First-principles data

r2SCAN-D4//ωB97X-D3(BJ) gives the ionizing collision of an electron with a free HfCl3I molecule producing HfCl3 + I⁺ + 2e (remark: not checked against measurements; includes a large, rough spin-orbit shift) a minimum energy thermochemically required for the reaction at 0 K of 14.09 eV. r2SCAN on r2SCAN+rVV10 geometries predicts that a C atom (bonded to H and 2 C) of intact adsorbed hexafluoroacetylacetone (enol) on bare Si0.5Ge0.5(100), with buckled dimers (p(2×2)) (coverage 0.82 per nm²) (remark: one random arrangement of the alloy) has a C Bader charge (ground state) of -0.06 e. transition-state theory on PBEsol with r2SCAN+rVV10's prefactor predicts that a single Ru adatom on Ru(0001) with Pt in a quarter of its top layer (remark: not checked against measurements; the added element's arrangement is assumed) has a site-to-site jump frequency per path along the easiest direction at 25 °C of 2.5e-07 s⁻¹, a site-to-site jump frequency per path along the easiest direction at 100 °C of 0.0019 s⁻¹, a site-to-site jump frequency per path along the easiest direction at 250 °C of 51 s⁻¹ and a site-to-site jump frequency per path along the easiest direction at 400 °C of 14000 s⁻¹. RPBE//rev-vdW-DF2 gives Mo((CH3)3CN)2(N(CH3)2)2 adsorbed on Mo(321) (remark: the same calculation in rev-vdW-DF2 missed its lab check; some starts fell apart, so it may be short-lived) an adsorption energy, with more negative values meaning stronger binding of -0.75 eV and a ΔE_f [Mo(s), CH4(g), NH3(g), H2(g) reference] of 12.24 eV.